Crystal, Case, Method, Remark, "Infrared intensity (per cell, summed over both in-plane directions) [km/mol]"
"clean, 2×1-reconstructed (001) face of silicon", "band of the antisymmetric N-H stretch of NH2 bonded to Si (one mode per cell) at the reacting site after the step NH3(g) → NH2* + H* (at the two atoms of one dimer (bare Si and bare Si)), lateral cell size 2.4 nm²", PBEsol, "not checked against measurements; the product may have lower forms; rough, from few k-points", 86
α-cristobalite SiO2(101) surface with 4.9 NH2/nm², "band of the rock of NH2 bonded to Si (2 modes per cell) at the reacting site after the step N-H* + Hf(NEtMe)4 → N-Hf(NEtMe)3* + HNEtMe, lateral cell size 1.6 nm²", PBEsol, "not checked against measurements; one of several forms of this termination; the product may have lower forms; rough, from few k-points", 280